Computed values

r²SCAN run on HfMnSi2 (Pbam) finished: states at the Fermi level = 0.23 per eV per atom
r²SCAN run on Ge2IrLaPt (P4/nmm) finished: electrons per atom (filled shells, La 5d) = 2.1, band centre from the Fermi level (filled shells, La 5d) = -3.00 eV, electrons per atom (filled shells, La 4f) = 0.2, band centre from the Fermi level (filled shells, La 4f) = -2.25 eV, electrons per atom (filled shells, Ir 5d) = 8.0, band centre from the Fermi level (filled shells, Ir 5d) = -3.19 eV
r²SCAN run on Ca2Ag3AuAl4 (P-4m2) finished: plasma frequency = 5.65 eV, rms Fermi velocity = 7.86 ×10⁵ m/s, resistivity times mean free path = 12.6 ×10⁻¹⁶ Ω m², lowest plasma frequency = 4.47 eV, highest plasma frequency = 6.15 eV, resistivity times mean free path along best axis = 10.3 ×10⁻¹⁶ Ω m²
r²SCAN run on Ga6In8Sn (R-3) finished: formation energy = 0.07 eV/atom
r2SCAN+rVV10 run on C23H45N3O3 (P1) finished: hole mass (at 4° from [1−10]) = 1.8 m_e, hole mass (at 4° from [110]) = 6.4 m_e
r2SCAN+U run on O10PaU4 (I4/m) finished: volume = 13.7 Å³/atom
r2SCAN+U shifted to the HSE06 gap run on AgCoF5 (C2/c) finished: onset of direct absorption at 1 per μm = 2.97 eV, calculated onset above band gap = 0.13 eV, onset of direct absorption at 10 per μm = 3.63 eV, direct absorption at 589 nm = 0.00 per μm, efficiency of an ideal solar cell 0.5 μm thick by direct absorption = 4.7 %
r2SCAN shifted to the HSE06 gap run on AgF6IrNa (P-31c) finished: refractive index at 589 nm (across c) = 1.87, refractive index at 589 nm (along c) = 1.94
r²SCAN run on RhTi6Zn (Pm-3) finished: magnetisation = 0.35 T, spin polarisation at Fermi level = -16 %
r²SCAN run on AuMnZn2 (I4/mmm) finished: site moments (Mn) = 4.01 μB, site moments (Au) = 0.05 μB, site moments (Zn) = -0.03 μB
r²SCAN run on AlIn2LaMg (I-4m2) finished: colour CIELAB (L*) = 81, colour CIELAB (a*) = 1, colour CIELAB (b*) = 0.00, colour CIELAB (C*) = 1
r2SCAN+rVV10 run on CeCuFrTe3 (Cmcm) finished: electrons per atom (filled shells, Ce 5d) = 2.3, electrons per atom (filled shells, Ce 4f) = 1.1, band centre from the valence band top (filled shells, Ce 4f) = -0.61 eV, electrons per atom (filled shells, Cu 3d) = 9.8, band centre from the valence band top (filled shells, Cu 3d) = -1.96 eV, electrons per atom (filled shells, Te 5s) = 1.7